DFT results

Q: What does r2SCAN meta-GGA give for HfZr2Ni2 (C2/m) (species: H2 N2)?
A: The energy released on H₂ uptake is 1.94 eV per molecule, the H₂ uptake by weight in the first reaction step is 0.21 %, the energy released on N₂ uptake is 8.66 eV per molecule and the N₂ uptake by weight in the first reaction step is 1.5 %.

Q: What does r2SCAN meta-GGA give for orthorhombic beryllium aluminum tin nitride BeAl₂SnN₄ (Pmn2₁) (species: H2)?
A: The energy released on H₂ uptake is 1.23 eV per molecule and the H₂ uptake by weight in the first reaction step is 0.42 %.